| Compound | Symmetry | Case | Theory | Remark | Result |
|---|---|---|---|---|---|
| MoB3 | R-3m | +1.6% biaxial strain in the (0001) plane | CHGNet 0.3.0 (machine-learned potential) | without LO-TO splitting | highest phonon wavenumber at q = 0 (without LO–TO splitting) 737 1/cm |
| Cs2MoOF5 | I4mm | -3.6% biaxial strain in the (001) plane | HSE06 | - | lowest zone-center optical phonon frequency (negative if imaginary) 33.01 1/cm |